* Sr3STe2 in P-3m1, no. 164: DFT-PBEsol (remark: without LO-TO splitting) highest phonon wavenumber at q = 0 (without LO–TO splitting) 206 cm⁻¹
* MgScInZn in Pmmm, no. 47: DFT-PBEsol (remark: without LO-TO splitting) highest phonon wavenumber at q = 0 (without LO–TO splitting) 275 cm⁻¹